Simulation summary

compound & symmetry & functional & calculated band gap [eV] \\
\hline
monoclinic LuLi3Cl6 & C2 & DFT-HSE06 & 6.84 \\
rhombohedral InScO3 & R-3 & DFT-HSE06 & 4.88 \\